DFT (r2SCAN) gives the (0001) surface of MgZr2 (R-3m) (remark: on the Zr side of (0001), nearest to Zr) a barrier to splitting gaseous H2 in r2SCAN of 0.019 eV.
DFT (r2SCAN) gives LiCu2PS4 (Pmn2_1) a formation energy of -0.6 eV per atom.
r²SCAN+rVV10 gives the (1 0 0) surface of CdC4HO4N3·2H2O (P2_1/c) a surface energy of 0.3 J/m².
a hydrogen-like model (on r²SCAN's band mass) gives Sr on Ga's site in GaAlSb2 (R3m) (remark: a hydrogen-like estimate) a defect's acceptor level, above the valence-band top of 0.03 eV and a defect's deepest level, from the nearer band edge of 0.03 eV.
r²SCAN+rVV10 predicts that KWN2 (I-42d) has a shear modulus of 15 GPa and a Young's modulus of 42 GPa.
DFT (r2SCAN) gives the (01-15) surface of Ba3Lu4O9 (R32) a surface energy of 1.1 J/m².
DFT (r2SCAN) predicts that BaAl2GeS6 (P1) has a bulk modulus of 36 GPa.
DFT (r2SCAN) predicts that interstitial H in MnFe6Co5 (Cmmm) has a binding energy of one added H atom of -0.31 eV and a volume that one added H atom takes up of 1.8 Å³.
hybrid DFT (HSE06) gives cubic barium titanate a theoretical least direct gap of 3.31 eV. As measured, it has a band gap of 3.41 eV (thermal gap from high-temperature equilibrium conductivity (above 600 C), conductivity minimum vs PO2).
DFT (r2SCAN) gives SrPd2Al (Pnma) a density of 6.71 g/cm³, an energy above competing phases of 72 meV/atom, a cohesive energy of 4.12 eV/atom and a states at Fermi level of 0.43 per eV per atom.
r²SCAN+rVV10 gives Pr11Ni4In9 (Cmmm) a formation energy of -0.6 eV per atom.
DFT (r2SCAN) predicts that Mn3FeAl4 (P4/mmm) has a bulk modulus of 105 GPa.
r²SCAN+U+rVV10 gives SrNi2(AsO4)2 (R-3) a net magnetic moment of 0.0 μB per atom.
r²SCAN+rVV10 predicts that the (111) surface of BaTl8 (I4/mmm) has a surface energy of 0.6 J/m².
a fit to the RPA's screening (on r²SCAN's bands) predicts that CaAl2S4 (Imma) has an inverse range of the screening of 1.27 Å⁻¹.
DFT (r2SCAN) gives Nb3GeN (Cmcm) a formation energy of -0.8 eV per atom.
r²SCAN fit to orders, Monte Carlo gives GdMn2O5 (Pbam) (transition: Néel) a Néel temperature by the fit to orders of 39 K. Experimentally, it has a Néel temperature of 40 K (single crystal, approximate, onset of incommensurate magnetic order, x-ray magnetic scattering).
HSE06, as a correction to r²SCAN predicts that the (102) surface of CaCuSeF (P4/nmm) has an electron affinity by HSE06 of 2.12 eV and an ionisation energy by HSE06 at the most stable face of 4.64 eV.
DFT (r2SCAN) predicts that Nb3As (Pm-3n) has a bulk modulus of 188 GPa.
DFT (r2SCAN) gives the (001) surface of HfZr2N4 (Cmc21) a surface energy of 1.6 J/m².
DFT (r2SCAN) predicts that imiterite (Ag2HgS2) has a density of 7.69 g/cm³, an energy above competing phases of 12 meV/atom and a cohesive energy of 2.59 eV/atom. Experimentally, it has a density of 7.85 g/cm³ (imiterite).
learned potential, on a structure that it relaxed and DFT didn't gives the (001) surface of Nb2Mo (I4/mmm) an adsorption energy of CO by a learned potential, on a structure that it relaxed and DFT didn't of -3.38 eV.
DFT (r2SCAN) predicts that the (1 0 1) surface of Ta3O8 (Pmma) has a surface energy of 0.8 J/m².
DFT (r2SCAN) gives InAsO3 (R3m) a hole mass in the heaviest direction of 4.58 mₑ, a holes' distance to the next band at their edge of 0.64 eV, a holes' least distance to the next band, among the states near their edge of 0.35 eV and a distance from the holes' edge to the other spin's of 0.00 eV.
DFT (r2SCAN) gives the (110) surface of MgZnS2 (Pna21) an ionization potential of 6.7 eV.
DFT (r2SCAN) gives Hf2Co2Ga (P4/mbm) a bulk modulus of 140 GPa.
DFT (r2SCAN) gives Ga2SnO4 (Ama2) a net magnetic moment of 0.0 μB per atom.
B3LYP predicts that Ca7Zn24GeO32 (P1) has a formation energy of -1.9 eV per atom.
DFT (r2SCAN) gives MgHf5N6 (C2/m) a net magnetic moment of 0.0 μB per atom.
DFT (r2SCAN) gives WRu3In2 (Cmmm) a bulk modulus of 216 GPa.
r²SCAN+rVV10 gives Mg3PdCu (Cmcm) a shear modulus of 35 GPa and a Young's modulus of 90 GPa.
DFT (r2SCAN) predicts that Ti2NbZn (Fm-3m) has a density of 6.47 g/cm³, an energy above competing phases of 87 meV/atom, a cohesive energy of 4.37 eV/atom and a states at Fermi level of 0.99 per eV per atom.